First-principles data

amorphous InGaZnO4 (cooled at 3 K/ps), O atom (bonded to 2 In and 1 Ga; 3.52 Å from the defect) at interstitial H (charge +1; as a hydroxyl; nearest metals Zn at 2.6 Å, Ga at 2.6 Å, Zn at 2.7 Å, In at 2.8 Å and In at 3.2 Å) by LAK on r2SCAN geometries (remark: such values missed their lab check; a learned potential made the glass; includes a lasting rearrangement of the glass) => ¹⁷O quadrupole coupling constant (C_Q) 4.17 MHz